Ag2Cu7Sn3 [P3m1]; r2SCAN; calculated band gap 0.00 eV
RuRhAl₄ [Cmmm]; PBEsol; average volume per atom 13.8 Å³/atom
AuIn₃As₂S₂ [P4̄m2]; r2SCAN; average volume per atom 26.3 Å³/atom
WTe₂ [P6₃mc], at the lattice parameters of PtTe₂; LDA (remark: doubtful: the average over energy may be far from the value at the Fermi level itself, and can even change the other way); DOS near EF (about ±0.2 eV) 0.800 states/eV per atom